Q: What does r2SCAN on HSE06 geometries give for substitutional iron on the hafnium site in monoclinic hafnium(IV) oxide (charge +2, spin 3, about C1 symmetry, nucleus: O with 1 Fe at 1.85 Å and 2 Hf at 2.10 Å, 1.85 Å from the atom with the most spin) (remark: a lower, rearranged state exists)?
A: The electric quadrupole interaction constant eQV_zz/h of O-17 is -4.53 MHz and the spin density integrated over the atom's Voronoi cell is 0.053 electrons.

Q: What does r2SCAN on HSE06 geometries give for the carbon–vacancy complex ($\mathrm{C_{Si}}$–$\mathrm{Va_{O}}$) in quartz (silicon(IV) oxide) (P3$_{2}$21) (charge -1, spin 1/2, about C1 symmetry, nucleus: O with 1 C at 1.38 Å and 1 Si at 1.64 Å, 1.38 Å from the atom with the most spin)?
A: The electric quadrupole interaction constant eQV_zz/h of O-17 is -9.60 MHz and the spin density integrated over the atom's Voronoi cell is 0.072 electrons.